## alpha-Al2O3 [R-3c], F on O's site next to interstitial H, charge +1, spin 1/2, about C1 symmetry, nucleus: O with 4 Al at 1.86 to 1.98 Å and 1 H at 2.05 Å, 2.05 Å from the atom with the most spin
r²SCAN on HSE06 geometries results
remark: this charge is never the stable one; in a test radical the isotropic part was over 25% off the all-electron value
isotropic part of the ¹⁷O hyperfine tensor: -30.6 MHz
anisotropic ¹⁷O hyperfine coupling constant b (A∥ = a + 2b): -7.93 MHz

## monoclinic hafnia [P21/c, monoclinic], interstitial iron, charge 0, spin 1, about C1 symmetry, nucleus: O with 1 Fe at 2.02 Å and 3 Hf at 2.11 to 2.17 Å, 2.02 Å from the atom with the most spin
PBEsol on HSE06 geometries results
isotropic part of the ¹⁷O hyperfine tensor: -8.49 MHz
anisotropic ¹⁷O hyperfine coupling constant b (A∥ = a + 2b): -3.45 MHz
¹⁷O C_Q: -2.05 MHz
Voronoi spin population of the atom: 0.032 electrons

## α-quartz SiO2 [P3221], B on Si's site next to interstitial Cu, charge +1, spin 1/2, about C1 symmetry, nucleus: O with 1 B at 1.59 Å, 1 Si at 1.65 Å and 1 Cu at 1.84 Å, 1.84 Å from the atom with the most spin
HSE06 results
isotropic part of the ¹⁷O hyperfine tensor: -33.7 MHz
anisotropic ¹⁷O hyperfine coupling constant b (A∥ = a + 2b): -16.1 MHz
¹⁷O C_Q: 5.89 MHz
asymmetry parameter of the electric-field-gradient (EFG) tensor: 0.46
Voronoi spin population of the atom: 0.085 electrons
site-projected net spin of s character (PAW sphere): 0.004 electrons

## B4 zinc(II) oxide, magnesium–vacancy defect pair (Mg(Zn)–V(Zn)), charge +1, spin 3/2, about Cs symmetry, nucleus: O with 2 Zn at 1.91 Å and 1 Mg at 1.92 Å, 3.44 Å from the atom with the most spin
DD-PBE0 on HSE06 geometries results
isotropic part of the ¹⁷O hyperfine tensor: -7.05 MHz
anisotropic ¹⁷O hyperfine coupling constant b (A∥ = a + 2b): -6.94 MHz
¹⁷O C_Q: 2.33 MHz
Voronoi spin population of the atom: 0.141 electrons

## monoclinic gallium(III) oxide, interstitial gallium, charge +2, spin 1/2, about Cs symmetry, nucleus: O with 4 Ga at 1.90 to 2.17 Å, 2.93 Å from the atom with the most spin
HSE06 results
remark: this charge is never the stable one
isotropic part of the ¹⁷O hyperfine tensor: -77.5 MHz
anisotropic ¹⁷O hyperfine coupling constant b (A∥ = a + 2b): -9.91 MHz
¹⁷O C_Q: -2.68 MHz
asymmetry parameter of the electric-field-gradient (EFG) tensor: 0.56
Voronoi spin population of the atom: 0.069 electrons
site-projected net spin of s character (PAW sphere): 0.009 electrons

## hexagonal lanthana, vacancy–hydrogen defect pair (V(O)–H(i)), charge -2, spin 3/2, on the O site with 4 La at a mean 2.39 Å, about C3v symmetry, nucleus: O with 4 La at 2.31 to 2.46 Å, 2.41 Å from the atom with the most spin, mean of 3 alike
DD-PBE0 on HSE06 geometries results
remark: the ground state is unsure
isotropic part of the ¹⁷O hyperfine tensor: -1.08 MHz
anisotropic ¹⁷O hyperfine coupling constant b (A∥ = a + 2b): 1.20 MHz
Voronoi spin population of the atom: 0.141 electrons

## zircon-type hafnium orthosilicate, silicon vacancy, charge 0, spin 1, about C1 symmetry, nucleus: O with 1 O at 1.21 Å and 2 Hf at 2.39 to 2.64 Å, 1.21 Å from the atom with the most spin
r²SCAN on HSE06 geometries results
remark: a lower, rearranged state exists; the state is in doubt; in a test radical the isotropic part was over 25% off the all-electron value
isotropic part of the ¹⁷O hyperfine tensor: -43.1 MHz
anisotropic ¹⁷O hyperfine coupling constant b (A∥ = a + 2b): 33.9 MHz

## α-quartz germania [P3121, trigonal], vacancy–vacancy defect pair (V(O)–V(O)), charge +1, spin 1/2, about C1 symmetry, nucleus: O with 2 Ge at 1.73 to 1.77 Å, 3.55 Å from the atom with the most spin
PBEsol on HSE06 geometries results
remark: this charge is never the stable one
isotropic part of the ¹⁷O hyperfine tensor: -20.2 MHz
anisotropic ¹⁷O hyperfine coupling constant b (A∥ = a + 2b): -4.20 MHz
¹⁷O C_Q: -7.60 MHz
Voronoi spin population of the atom: 0.026 electrons

## periclase (magnesia), nitrogen at the oxygen position, charge +1, spin 1, about D3d symmetry, nucleus: O with 6 Mg at 2.10 to 2.15 Å, 2.92 Å from the atom with the most spin, mean of 6 alike
PBEsol on HSE06 geometries results
isotropic part of the ¹⁷O hyperfine tensor: -2.53 MHz
anisotropic ¹⁷O hyperfine coupling constant b (A∥ = a + 2b): -5.82 MHz
¹⁷O C_Q: -1.21 MHz
Voronoi spin population of the atom: 0.071 electrons

## rutile titania, oxygen vacancy, charge 0, spin 1, about C1 symmetry, nucleus: O with 3 Ti at 1.87 to 2.03 Å, 2.03 Å from the atom with the most spin, the lower in isotropic coupling's size of 2 such
DD-PBE0 on HSE06 geometries results
isotropic part of the ¹⁷O hyperfine tensor: 2.54 MHz
anisotropic ¹⁷O hyperfine coupling constant b (A∥ = a + 2b): -1.17 MHz
Voronoi spin population of the atom: 0.012 electrons

## monoclinic zirconium dioxide, antimony at the zirconium position, charge 0, spin 1/2, about C1 symmetry, nucleus: O with 3 Zr at 2.11 to 2.22 Å, 2.55 Å from the atom with the most spin
r²SCAN on HSE06 geometries results
remark: this charge is never the stable one; in a test radical the isotropic part was over 25% off the all-electron value
isotropic part of the ¹⁷O hyperfine tensor: -21.0 MHz
anisotropic ¹⁷O hyperfine coupling constant b (A∥ = a + 2b): -6.45 MHz

## IGZO [P2/m, monoclinic], selenium at the oxygen position, Ga and Zn ordered in rows, charge +1, spin 1/2, on the O site with 2 Ga and 2 Zn at a mean 2.03 Å, about Cs symmetry, nucleus: O with 1 Zn at 1.94 Å and 3 In at 2.17 to 2.18 Å, 2.96 Å from the atom with the most spin
DD-PBE0 on HSE06 geometries results
remark: this charge is never the stable one
isotropic part of the ¹⁷O hyperfine tensor: -23.0 MHz
anisotropic ¹⁷O hyperfine coupling constant b (A∥ = a + 2b): -11.6 MHz
¹⁷O C_Q: -1.24 MHz
Voronoi spin population of the atom: 0.071 electrons

## bixbyite indium(III) oxide, fluorine–vacancy defect pair (F(O)–V(In)), charge -1, spin 1/2, on the In site with 6 O at a mean 2.19 Å, about C1 symmetry, nucleus: O with 4 In at 2.17 to 2.26 Å, 2.66 Å from the atom with the most spin
DD-PBE0 on HSE06 geometries results
remark: this charge is never the stable one
isotropic part of the ¹⁷O hyperfine tensor: -11.4 MHz
anisotropic ¹⁷O hyperfine coupling constant b (A∥ = a + 2b): -11.4 MHz
¹⁷O C_Q: -0.98 MHz
Voronoi spin population of the atom: 0.062 electrons

## rutile stannic oxide, nitrogen–hydrogen defect pair (N(O)–H(i)), charge +1, spin 1/2, about Cs symmetry, nucleus: O with 3 Sn at 2.07 to 2.09 Å and 1 H at 2.32 Å, 2.92 Å from the atom with the most spin, mean of 2 alike
DD-PBE0 on HSE06 geometries results
remark: a lower, rearranged state exists
isotropic part of the ¹⁷O hyperfine tensor: -2.98 MHz
anisotropic ¹⁷O hyperfine coupling constant b (A∥ = a + 2b): -2.67 MHz
¹⁷O C_Q: 6.43 MHz
Voronoi spin population of the atom: 0.013 electrons